First-principles data

At the GGA-PBEsol level, S2SeTeZn4 [No. 156] (P3m1 order with 30% unlike pairs) (remark: doubtful: the gap is so narrow that the bands may be crossed or inverted) shows a computed VBM–CBM gap of 0.07 eV.
According to HSE03, beta-O7V2Zn2 [No. 12] has a computed VBM–CBM gap of 3.39 eV.